{"compound": "bixbyite Y2O3", "system": "O_i, charge +2, atom: Y with 7 O at 2.15 to 2.72 Å, 2.5 Å from the defect", "method": "r2SCAN meta-GGA", "QTAIM atomic charge of Y in the ground state [e]": 2.20, "defect-induced change in the Bader charge on yttrium [e]": -0.01}